compound; symmetry; method; remark; enthalpy of formation [eV per atom]; experiment
Mg2CuAlSe4; I-42m; PBEsol; -; -0.89; -
trigonal ZrCr₄Se₈; P3̄m1; r2SCAN; doubtful: it includes the strain energy of another functional's geometry; -0.89; -
tetragonal Mn₈Cr; I4/mmm; GAM; doubtful: a missing or small moment may come from starting with too little spin, or none; 0.59; -
tetragonal AuInRb₂H₆; I4/mmm; LDA; doubtful: it includes the strain energy of another functional's geometry; -0.19; -
monoclinic Bi₃Cd₄SbO₁₄; C2/m; PBEsol; -; -1.06; -
PbHg2ZnTe4; R3m; r2SCAN; -; -0.27; -
orthorhombic Sn₃Cu₇Ni₂; Imm2; r2SCAN; -; 0.01; -
monoclinic Sn₃MgSr₂; Cm; PBEsol; -; -0.55; -
orthorhombic CoSi₂; Pnnm; LDA; doubtful: it includes the strain energy of another functional's geometry; -0.31; CoSi2 (Fm-3m): formation enthalpy -99 kJ/mol, or -0.342 eV/atom (298 K)
orthorhombic CO₂; Pbcn; r²SCAN+D4; -; -1.39; -
tetragonal Li₃AuCa; I4mm; r2SCAN; -; -0.33; -
rhombohedral Pt₃Sc₂Mg₂; R3̄m; PET-OMAD-S (machine-learned potential); -; -0.98; -